Simulation summary

barium strontium zirconium oxide (BaSrZr2O6) (space group P4/mmm, No. 123) by GGA-PBE => unit-cell parameter a 4.205 Å, length of lattice vector c 8.410 Å, density 5.621 g/cm3, ⟨dNN⟩ 2.267 Å, distance from strontium to the closest atom in its first coordination shell 2.933 Å, maximum distance from Sr to its first-shell neighbors 2.974 Å
Cd2STe (space group R3m, No. 160) by GGA-PBEsol => unit-cell parameter a 4.357 Å, length of lattice vector c 42.85 Å, density 5.439 g/cm3, ⟨dNN⟩ 2.623 Å, distance from tellurium to the closest atom in its first coordination shell 2.759 Å, maximum distance from Te to its first-shell neighbors 2.816 Å